{"formula": "C2MgNa2O6", "sg": "No. 166", "xc": "DFT (PBEsol)", "electron band mass [m0]": 0.85}
{"formula": "MgCdSeTe", "sg": "I212121", "xc": "optPBE-vdW", "electron band mass [m0]": 0.13}
{"formula": "Bi3InSe3Te3", "sg": "No. 160", "xc": "rVV10", "remark": "doubtful: the gap is so narrow that the bands may be inverted", "electron band mass [m0]": 0.15}
{"formula": "half-Heusler TiCoSb", "sg": "F-43m", "xc": "DFT (PBEsol)", "electron band mass [m0]": 2.03}
{"formula": "KLaSe2", "sg": "P63/mmc", "xc": "r2SCAN meta-GGA", "electron band mass [m0]": 0.70}
{"formula": "Ag2CdGeS2Se2", "sg": "Fmm2", "xc": "r2SCAN meta-GGA", "electron band mass [m0]": 0.10}
{"formula": "BeHgCdTe3", "sg": "Imm2", "xc": "r2SCAN meta-GGA", "electron band mass [m0]": 0.10}
{"formula": "AlGaN4Sc2", "sg": "No. 123", "xc": "WC", "remark": "doubtful: the gap is so narrow that the bands may be inverted", "electron band mass [m0]": 0.29}
{"formula": "S2SeTe3Zn6", "sg": "No. 1", "xc": "EV93", "electron band mass [m0]": 0.16}
{"formula": "Au2CaSb2Sr3", "sg": "No. 115", "xc": "SOGGA", "remark": "doubtful", "electron band mass [m0]": 0.13}
{"formula": "AuCoS2", "sg": "P63/mmc", "xc": "M11-L", "electron band mass [m0]": 0.60}
{"formula": "K5AgO2Te", "sg": "P4/mmm", "xc": "DFT (PBEsol)", "remark": "doubtful", "electron band mass [m0]": 0.55}
{"formula": "BiO6Sr2Ta", "sg": "No. 225", "xc": "SCAN", "electron band mass [m0]": 0.59}
{"formula": "F2MgSSr", "sg": "No. 99", "xc": "r2SCAN meta-GGA", "electron band mass [m0]": 0.43}
{"formula": "GePt2SiZr2", "sg": "No. 160", "xc": "DFT (PBEsol)", "electron band mass [m0]": 1.13}
{"formula": "I4In2Sn", "sg": "No. 12", "xc": "HSE06 hybrid DFT", "remark": "doubtful", "electron band mass [m0]": 0.48}
{"formula": "PbSeTe2Zn2", "sg": "No. 8", "xc": "r2SCAN meta-GGA", "electron band mass [m0]": 0.52}
{"formula": "MgAl2GeN4", "sg": "I-42m", "xc": "DFT-LDA", "electron band mass [m0]": 0.34}
{"formula": "C3Si2Ti", "sg": "No. 156", "xc": "DFT (PBEsol)", "remark": "doubtful", "electron band mass [m0]": 1.00}
{"formula": "Be2STe3Zn2", "sg": "No. 115", "xc": "r2SCAN meta-GGA", "electron band mass [m0]": 0.24}
{"formula": "Rb3SeTaTe3", "sg": "No. 160", "xc": "N12", "electron band mass [m0]": 1.00}
{"formula": "CuHg2ScTe4", "sg": "No. 8", "xc": "r2SCAN meta-GGA", "electron band mass [m0]": 0.11}
{"formula": "BiInS2", "sg": "No. 160", "xc": "LMBJ", "electron band mass [m0]": 0.29}
{"formula": "LiAgTe", "sg": "Cmme", "xc": "DFT (PBEsol)", "electron band mass [m0]": 0.71}
{"formula": "CaO3Zn2", "sg": "No. 157", "xc": "SOGGA", "electron band mass [m0]": 0.23}
{"formula": "HfSiGe2O8", "sg": "Pmmm", "xc": "r2SCAN meta-GGA", "electron band mass [m0]": 0.39}
{"formula": "Cd5Mg2Te7", "sg": "No. 160", "xc": "r2SCAN meta-GGA", "electron band mass [m0]": 0.12}
{"formula": "AlGaPoSe4", "sg": "No. 82", "xc": "r2SCAN+D4", "electron band mass [m0]": 0.30}
{"formula": "CuInSiTe4", "sg": "No. 82", "xc": "r2SCAN meta-GGA", "remark": "doubtful", "electron band mass [m0]": 0.26}
{"formula": "Al5As4Sb", "sg": "No. 119", "xc": "HSE06 hybrid DFT", "remark": "doubtful", "electron band mass [m0]": 0.34}
{"formula": "trirutile O6Ta2Zn", "xc": "OFR2", "electron band mass [m0]": 0.94}
{"formula": "HfThBr8", "sg": "I-4m2", "xc": "EV93", "electron band mass [m0]": 1.85}